Computed values

transition-state theory on ωB97M-V//r2SCAN+rVV10 gives the reaction MoO2Br* + H2 → MoHOBr(OH)* on amorphous HfO2 with 6.7 OH per nm², carrying the product of O-H* + MoO2Br2 → O-MoO2Br* + HBr (1.19 nm² cell, gas at 10 Pa) (remark: not checked against measurements; one patch of a glass that a learned potential made; with estimated vibrations) a base-10 logarithm of the unimolecular rate constant from the adsorbed state in s⁻¹ at 250 °C of -4.4.